The (101) surface of Sc5RuAu4 in P4/mmm (12.9 Å film) was studied in HSE06 (remark: doubtful: it includes the strain energy of another functional's geometry), where its specific surface energy equals 1.66 J/m². Within r2SCAN, the (010) orthorhombic Ti1 Zn1 Zr4 surface in Cmmm (film 12.9 angstroms in thickness) is found to have a specific surface energy of 1.72 J/m². Within optPBE-vdW, the (110) orthorhombic Ag2 Cd1 S2 Se2 Si1 surface in Fmm2 (film 14.1 angstroms in thickness) (remark: doubtful: it includes the strain energy of another functional's geometry) is found to have a specific surface energy of 0.65 J/m². the (11-20) rhombohedral Cd1 Hg3 Te4 surface in R3m (film 11.5 angstroms in thickness) was studied in r2SCAN+D3(BJ)-ATM (remark: doubtful: it includes the strain energy of another functional's geometry), where its specific surface energy equals 0.26 J/m². Within r2SCAN, the (100) tetragonal Cl4 Cs2 O2 Os1 surface in I4/mmm (film 14.4 angstroms in thickness) is found to have a specific surface energy of 0.11 J/m². Within PET-OMat-S (machine-learned potential), the (100) tetragonal Ca1 Co2 N1 Si2 surface in I4/mmm (film 7.4 angstroms in thickness) is found to have a specific surface energy of 1.78 J/m². Within r2SCAN, the (100) orthorhombic Se surface in Cmcm (film 12.4 angstroms in thickness) (remark: doubtful: it includes the strain energy of another functional's geometry) is found to have a specific surface energy of 0.12 J/m². As measured, Se (P3121) has a mean surface energy of 0.291 J/m² (sessile drop). Within MACE-MPA-0 (machine-learned potential), the (010) surface of LaN2 in C2/c (6.1 Å film) is found to have a specific surface energy of 0.93 J/m². Within TM, the (10-11) AlB2-type CrB$_2$ surface (film 5.8 angstroms in thickness) (remark: doubtful: it includes the strain energy of another functional's geometry) is found to have a specific surface energy of 2.10 J/m². Within r2SCAN+SOC, the (101) tetragonal Pt5 Zn1 surface in P4/mmm (film 10.7 angstroms in thickness) is found to have a specific surface energy of 1.80 J/m². The (110) surface of Ti2NiAu in P4mm (11.1 Å film) was studied in PBEsol, where its specific surface energy equals 1.78 J/m². the (001) orthorhombic In2 Se1 surface in Cmcm (film 12.0 angstroms in thickness) was studied in r2SCAN, where its specific surface energy equals 0.20 J/m². the (001) monoclinic Ag1 B1 S2 surface in P2$_1$ (film 14.2 angstroms in thickness) was studied in r2SCAN (remark: doubtful: this method may have relaxed the cell to another structure than the given one), where its specific surface energy equals 0.33 J/m². The (100) surface of Sr2MnO3Cl in P4/nmm (9.6 Å film) was studied in r2SCAN, where its specific surface energy equals 0.89 J/m². Within optPBE-vdW, the (100) tetragonal In2 Pd2 Zn1 surface in P4/mbm (film 3.4 angstroms in thickness) (remark: doubtful: it includes the strain energy of another functional's geometry) is found to have a specific surface energy of 1.05 J/m². the (010) monoclinic Ge4 S2 Se1 Te1 surface in P2$_1$/m (film 7.8 angstroms in thickness) was studied in WC (remark: doubtful: it includes the strain energy of another functional's geometry), where its specific surface energy equals 0.26 J/m². the (11-20) rhombohedral Ag1 Al1 Au4 Mg2 surface in R-3m (film 9.1 angstroms in thickness) was studied in HSE06 (remark: doubtful: it includes the strain energy of another functional's geometry), where its specific surface energy equals 0.88 J/m². the (010) orthorhombic O4 Pd1 Ru1 surface in Cmmm (film 9.5 angstroms in thickness) was studied in mBEEF (remark: doubtful: it includes the strain energy of another functional's geometry), where its specific surface energy equals 1.05 J/m². the (0001) rhombohedral Fe3 Pt1 surface in R-3m (film 4.3 angstroms in thickness) was studied in r2SCAN (remark: doubtful: it includes the strain energy of another functional's geometry), where its specific surface energy equals 2.26 J/m². the (100) tetragonal Zn3 Zr2 surface in P4/mbm (film 12.9 angstroms in thickness) was studied in LDA (remark: doubtful: it includes the strain energy of another functional's geometry), where its specific surface energy equals 2.04 J/m². the (100) tetragonal Al1 Ga1 Pt2 Sr1 surface in I-4m2 (film 6.3 angstroms in thickness) was studied in WC (remark: doubtful: it includes the strain energy of another functional's geometry), where its specific surface energy equals 1.24 J/m². Within PET-OMat-S (machine-learned potential), the (110) surface of ScHfN2 in P4/mmm (9.0 Å film) is found to have a specific surface energy of 1.20 J/m². the (100) orthorhombic Al1 As1 In1 Sb1 surface in Pmn2$_1$ (film 15.1 angstroms in thickness) was studied in LDA (remark: doubtful: it includes the strain energy of another functional's geometry), where its specific surface energy equals 0.60 J/m². Within r2SCAN, the (10-11) surface of Pd3Te4 in R-3m (3.5 Å film) is found to have a specific surface energy of 0.37 J/m².